DFT results

[DFT (PBEsol)] Heusler FeCo2Ge, [110] axis strained uniaxially by -1.2%: mean density of states in a window of roughly ±0.2 eV centred on E_F = 1.140 states/eV per atom, Fermi velocity averaged over the Fermi surface = 2.151 10⁵ m/s, spin polarization around the Fermi energy = -66.48 %, largest on-site spin moment = 2.783 μ_B, strain-induced change in total energy = 1.128 meV atom⁻¹, axial stress under uniaxial loading (tensile positive) = -1.710 GPa
[DFT (LDA)] cubic Ti2NbSn [No. 225]: mean density of states in a window of roughly ±0.2 eV centred on E_F = 0.739 states/eV per atom, Fermi velocity averaged over the Fermi surface = 3.409 10⁵ m/s
[DFT (r2SCAN)] tetragonal TaNbWCu [No. 99]: mean density of states in a window of roughly ±0.2 eV centred on E_F = 0.870 states/eV per atom, Fermi velocity averaged over the Fermi surface = 3.180 10⁵ m/s, isotropically averaged Drude plasma energy = 4.932 eV, basal-plane Drude plasma energy ħω_p = 4.775 eV, intraband plasma frequency ω_p (E ∥ c) = 5.233 eV, orientation-averaged ρλ product = 8.944 10⁻¹⁶ Ω m²
[DFT (LDA)] TiFeCoSi [F-43m], +1.5% biaxial strain in the (001) plane: mean density of states in a window of roughly ±0.2 eV centred on E_F = 0.696 states/eV per atom, Fermi velocity averaged over the Fermi surface = 1.825 10⁵ m/s
[DFT (r2SCAN)] YInGa [P3m1], on the lattice of LaInGa: mean density of states in a window of roughly ±0.2 eV centred on E_F = 0.413 states/eV per atom, Fermi velocity averaged over the Fermi surface = 6.114 10⁵ m/s
[DFT (r2SCAN)] orthorhombic WCoPt [No. 44]: mean density of states in a window of roughly ±0.2 eV centred on E_F = 0.708 states/eV per atom, Fermi velocity averaged over the Fermi surface = 4.342 10⁵ m/s
[DFT (PBEsol)] tetragonal YIn2Ga2 [No. 139]: mean density of states in a window of roughly ±0.2 eV centred on E_F = 0.380 states/eV per atom, isotropically averaged Drude plasma energy = 5.974 eV, basal-plane Drude plasma energy ħω_p = 6.677 eV, intraband plasma frequency ω_p (E ∥ c) = 4.229 eV, orientation-averaged ρλ product = 13.81 10⁻¹⁶ Ω m², basal-plane ρλ = 11.35 10⁻¹⁶ Ω m²
[WC] tetragonal RhPt2Zn [No. 123]: mean density of states in a window of roughly ±0.2 eV centred on E_F = 0.806 states/eV per atom, Fermi velocity averaged over the Fermi surface = 4.241 10⁵ m/s
[r2SCAN+SOC] orthorhombic Nb2N [No. 58]: mean density of states in a window of roughly ±0.2 eV centred on E_F = 0.454 states/eV per atom
[PBEsol+SOC] trigonal Eu2O2Se [No. 164]: mean density of states in a window of roughly ±0.2 eV centred on E_F = 1.801 states/eV per atom, largest on-site spin moment = 6.060 μ_B, maximum absolute site-resolved orbital moment m_orb = 0.949 μ_B
[DFT (LDA)] EuAg2Zn2 [I4/mmm]: mean density of states in a window of roughly ±0.2 eV centred on E_F = 0.849 states/eV per atom, spin polarization around the Fermi energy = 40.64 %, largest on-site spin moment = 6.685 μ_B
[DFT (PBEsol)] tetragonal CaMnRhP2 [No. 119], ε = +1% along [100], all other strain components zero: mean density of states in a window of roughly ±0.2 eV centred on E_F = 0.426 states/eV per atom, strain-induced change in total energy = 1.310 meV atom⁻¹, axial stress under uniaxial loading (tensile positive) = 2.788 GPa
[hybrid DFT (HSE06)] orthorhombic CaAg2 [No. 74], +3% biaxial strain parallel to (010), zero out-of-plane strain: mean density of states in a window of roughly ±0.2 eV centred on E_F = 0.336 states/eV per atom, strain-induced change in total energy = 16.33 meV atom⁻¹, average in-plane normal stress (+ tensile, − compressive) = 3.329 GPa
[DFT (PBEsol)] tetragonal Y3Ru2Ni [No. 123]: mean density of states in a window of roughly ±0.2 eV centred on E_F = 0.374 states/eV per atom, G_Hill = 48.57 GPa, E_Hill = 127.5 GPa, elastic stiffness c11 = 205.2 GPa, elastic stiffness c12 = 65.83 GPa, elastic stiffness c13 = 71.40 GPa
[rMS-RPBEl] Ga4AlN2As3 [R3m], +1% biaxial strain in the (0001) plane: mean density of states in a window of roughly ±0.2 eV centred on E_F = 0.098 states/eV per atom
[DFT (r2SCAN)] Hf2Mo [C2/m]: mean density of states in a window of roughly ±0.2 eV centred on E_F = 1.267 states/eV per atom, Fermi velocity averaged over the Fermi surface = 3.576 10⁵ m/s, isotropically averaged Drude plasma energy = 5.252 eV, orientation-averaged ρλ product = 7.654 10⁻¹⁶ Ω m²